First-principles data

O vacancy decorated with 2 H atoms near the amorphous Al₂O₃/amorphous InGaZn₄O₇ interface, 0.2 angstroms inside the Al₂O₃ (amorphous) from interface 1 | hybrid DFT (HSE06) (remark: one site in one model; a nearby site is lower; a lower state of another sort isn't counted; a lower structure may be missing; its depth differs with its charge; not checked against measurements) | binding energy (positive if bound) relative to 2 free H atoms (charge +2 before and after): 5.50 eV | binding energy (positive if bound) relative to 2 free H atoms (Fermi level at the CBM of amorphous InGaZn4O7): 5.50 eV
O vacancy decorated with 2 H atoms near the amorphous Al₂O₃/amorphous InGa₃Zn₂O₈ interface, 0.3 angstroms inside the InGa₃Zn₂O₈ (amorphous) from interface 1 | hybrid DFT (HSE06) (remark: one site in one model; includes a wider rearrangement of the stack; a lower structure may be missing; the passivant doesn't stay bonded at the defect; a nearby site is lower; a lower state of another sort isn't counted; an unsure charge correction; its depth differs with its charge; not checked against measurements) | binding energy (positive if bound) relative to 2 free H atoms (Fermi level at the VBM of amorphous InGa3Zn2O8): 9.00 eV | binding energy (positive if bound) relative to 2 free H atoms (Fermi level at mid-gap of amorphous InGa3Zn2O8): 6.14 eV
O vacancy decorated with 2 H near the interface of amorphous SiO₂ on amorphous InGaZnO₄ (model no. 2), 1.3 angstroms inside the InGaZnO₄ (amorphous) from interface 2 | DFT (r2SCAN) (remark: one site in one model; a lower structure may be missing; not checked against measurements) | binding energy (positive if bound) relative to 2 free H atoms (charge +2 before and after): 5.75 eV | binding energy (positive if bound) relative to 2 free H atoms (Fermi level at the CBM of amorphous InGaZnO4): 5.75 eV
O vacancy decorated with 2 H atoms near the amorphous HfO₂/amorphous InGa₃Zn₂O₈ interface, 2.5 angstroms inside the InGa₃Zn₂O₈ (amorphous) from interface 1 | DFT (r2SCAN) (remark: one site in one model; not checked against measurements) | binding energy (positive if bound) relative to 2 free H atoms (charge +1 before and after): 4.89 eV | binding energy (positive if bound) relative to 2 free H atoms (charge 0 before and after): 4.22 eV
O vacancy decorated with 2 H atoms near the amorphous Al₂O₃/amorphous In₃GaZn₂O₈ interface, 6.7 angstroms inside the In₃GaZn₂O₈ (amorphous) from interface 2 | DFT (r2SCAN) (remark: one site in one model; the defect moves or rebonds away from this site; a lower structure may be missing; the passivant doesn't stay bonded at the defect; not checked against measurements) | binding energy (positive if bound) relative to 2 free H atoms (charge +2 before and after): 4.94 eV
an O vacancy with added 2 H near the interface of amorphous HfO2 on amorphous InGaZn4O7, 0.6 Å into the amorphous InGaZn4O7 from interface 1 | DFT (r2SCAN) (remark: one site in one model; a nearby site is lower; a lower state of another sort isn't counted; includes a wider rearrangement of the stack; a lower structure may be missing; not checked against measurements) | binding energy (positive if bound) relative to 2 free H atoms (charge +2 before and after): 5.40 eV | binding energy (positive if bound) relative to 2 free H atoms (Fermi level at the CBM of amorphous InGaZn4O7): 5.40 eV
oxygen vacancy after addition of 2 H in the near-interface region of Al₂O₃ (amorphous) on In₂O₃(001) (bixbyite), 5.2 angstroms inside the Al₂O₃ (amorphous) from interface 1 | hybrid DFT (HSE06) (remark: one site in one model; not checked against measurements) | binding energy (positive if bound) relative to 2 free H atoms (charge 0 before and after): 5.26 eV
O vacancy decorated with 2 H atoms near the amorphous HfO₂/amorphous InGaZnO₄ interface, 6.3 angstroms inside the InGaZnO₄ (amorphous) from interface 1 | DFT (r2SCAN) (remark: one site in one model; a nearby site is lower; a lower state of another sort isn't counted; a lower structure may be missing; the passivant doesn't stay bonded at the defect; includes a wider rearrangement of the stack; not checked against measurements) | binding energy (positive if bound) relative to 2 free H atoms (charge +2 before and after): 5.68 eV | binding energy (positive if bound) relative to 2 free H atoms (Fermi level at the VBM of amorphous InGaZnO4): 9.02 eV | binding energy (positive if bound) relative to 2 free H atoms (Fermi level at mid-gap of amorphous InGaZnO4): 7.51 eV | binding energy (positive if bound) relative to 2 free H atoms (Fermi level at the CBM of amorphous InGaZnO4): 6.00 eV
O vacancy with added 2 H near the interface of Al2O3 on Si(001), 0.2 Å into the amorphous Al2O3 from interface 1, the upper (001) face of Si against Al2O3 | hybrid DFT (HSE06) (remark: one site in one model; the passivant doesn't stay bonded at the defect; includes a wider rearrangement of the stack; its depth differs with its charge; not checked against measurements) | binding energy (positive if bound) relative to 2 free H atoms (Fermi level at the VBM of Si): 5.25 eV
an O vacancy with added 2 H near the interface of amorphous Al2O3 on amorphous InGaZnO4, 6.4 Å into the amorphous InGaZnO4 from interface 1 | HISS (remark: one site in one model; the defect moves or rebonds away from this site; a lower structure may be missing; the passivant doesn't stay bonded at the defect; its depth differs with its charge; not checked against measurements) | binding energy (positive if bound) relative to 2 free H atoms (Fermi level at the VBM of amorphous InGaZnO4): 11.26 eV | binding energy (positive if bound) relative to 2 free H atoms (Fermi level at mid-gap of amorphous InGaZnO4): 7.71 eV
O vacancy decorated with 2 H atoms near the amorphous HfO₂/amorphous In₃GaZn₂O₈ interface, 0.5 angstroms inside the In₃GaZn₂O₈ (amorphous) from interface 2 | DFT (r2SCAN) (remark: one site in one model; not checked against measurements) | binding energy (positive if bound) relative to 2 free H atoms (charge 0 before and after): 4.62 eV
O vacancy decorated with 2 H atoms near the amorphous HfO₂/amorphous In₂O₃ interface, 5.4 angstroms inside the HfO₂ (amorphous) from interface 1 | DFT (r2SCAN) (remark: one site in one model; not checked against measurements) | binding energy (positive if bound) relative to 2 free H atoms (charge 0 before and after): 5.99 eV